Calculated properties

With r²SCAN, we obtain for orthorhombic V3CAs [Cmcm] a shear modulus of 87 GPa and a Young's modulus of 229 GPa.